{"formula": "InGaZnO4 (amorphous)", "case": "O atom (neighbours Ga at 1.89 Å (which has 4 O), Ga at 2.04 Å (5 O), Zn at 2.08 Å (4 O), Zn at 2.16 Å (4 O); 3.71 Å from the defect) at an O vacancy (charge +2; the missing O was bonded to 1 Ga and 2 Zn; nearest metals Zn at 2.3 Å, Zn at 3.0 Å, Ga at 3.4 Å, Zn at 3.5 Å and Ga at 3.6 Å)", "xc": "HSE06 on r²SCAN geometries", "remark": "such values missed their lab check; a learned potential made the glass; includes a lasting rearrangement of the glass; the sign means little, as η is near 1", "¹⁷O QCC (C_Q) [MHz]": 2.83, "η (EFG)": 0.91}